Computed values

* K<sub>2</sub>PdSe<sub>2</sub> (Cmc2<sub>1</sub>, orthorhombic): MS-B86bl electron effective mass 0.68 electron masses
* FrLuSe<sub>2</sub> (R-3m, rhombohedral): DFT-PBEsol (remark: without LO-TO splitting) highest zone-center phonon 167 cm⁻¹
* Ba2HfO4 (Pbam): HSE12 lowest optical phonon at the zone centre (negative if imaginary) 26.32 cm⁻¹
* S<sub>3</sub>SeTeZn<sub>5</sub> (Imm2, orthorhombic): PET-MAD-S 1.6 (machine-learned potential) formation energy -0.9 eV per atom
* N<sub>2</sub>OS<sub>3</sub> (Cc, monoclinic): HSE06+D3(BJ) computed smallest direct gap 3.188 eV
* PdSrZn<sub>4</sub> (P-6m2, hexagonal): DFT-PBEsol volume 18 Å³ per atom
* Cu2CdSiS2Se2 (Fmm2): DFT-r2SCAN (remark: without LO-TO splitting) highest zone-center phonon 463 cm⁻¹
* AgBS<sub>2</sub> (Cc, monoclinic), at 4 gigapascals: DFT-PBEsol lowest optical phonon at the zone centre (negative if imaginary) 55.00 cm⁻¹
* AgGe<sub>2</sub>S<sub>4</sub>Y (P2/m, monoclinic): DFT-r2SCAN hole mass (harmonic mean over directions) 0.265 m_e
* germanium dioxide (P2<sub>1</sub>/c, monoclinic): DD-r²SCANH computed band gap 8.0 eV; vs lab value: GeO2 (rutile, P42/mnm): band gap = 4.68 eV
* BeK<sub>2</sub>P<sub>2</sub>Rb<sub>2</sub> (R-3m, rhombohedral): PBE0 shear modulus (Hill average) 6.73 GPa, Young's modulus (Hill average) 17.92 GPa, elastic constant C11 31.18 GPa, elastic constant C12 11.23 GPa, elastic constant C13 8.21 GPa, elastic constant C33 42.15 GPa
* CsMgN<sub>3</sub>O<sub>6</sub> (R3, rhombohedral): DFT-PBEsol (remark: doubtful) electron effective mass 3.57 electron masses
* Br<sub>4</sub>CdV (C2/m, monoclinic): rVV10 hole mass (harmonic mean over directions) 1.875 m_e, shear modulus (Hill average) 11.52 GPa, Young's modulus (Hill average) 29.91 GPa, largest spin moment on one atom 2.627 μB, Poisson's ratio (Hill average) 0.298
* GeIrNb (P-6m2, hexagonal): MACE-MPA-0 (machine-learned potential) lowest optical phonon at the zone centre (negative if imaginary) 99.26 cm⁻¹
* Ta2WSiC4 (P3m1): DFT-HSE06 lowest optical phonon at the zone centre (negative if imaginary) 59.07 cm⁻¹
* RhTeY (F-43m, cubic): DFT-HSE06 computed smallest direct gap 0.878 eV, hole mass (harmonic mean over directions) 0.166 m_e